DFT results

* Si (Fd-3m), As on Si's site at the Lomer edge dislocation, Burgers vector 1/2⟨110⟩, line along ⟨110⟩, glide plane (001), core structure: 5/7 ring, one defect per 15.4 Å of line: HSE06 on r²SCAN geometries (remark: the same calculation in r2SCAN missed its lab check; the crystal between the cell's cores is strongly sheared) binding energy to the dislocation (positive if they attract, Fermi level 0.23 eV above the valence band) 0.33 eV, binding energy to the dislocation (positive if they attract, Fermi level 0.93 eV above the valence band) 0.33 eV